Crystal; Space group; Method; Result
Ta-V-Pt compound TaV₂Pt; Ama2; DFT (r2SCAN); "largest sphere-integrated spin magnetisation 1.26 μ_B; mean spin-splitting energy over the uppermost 1 eV of the occupied bands 0.025 eV; mean spin splitting ⟨ΔE_s⟩ of the empty bands (lowest 1 eV) 0.045 eV; largest transport spin polarization 14 %; stabilization energy of the best altermagnetic state over the best competing magnetic state 36 meV per magnetic atom"
RbNb3VCl11; Pnma; r²SCAN+U; "largest sphere-integrated spin magnetisation 2.45 μ_B; stabilization energy of the best altermagnetic state over the best competing magnetic state -2.2 meV per magnetic atom"